First-principles data

Formula; Symmetry; Theory; Computed min. direct gap [eV]
trigonal LaLuAl2O6; P-3m1; PBE0@PBE; 6.117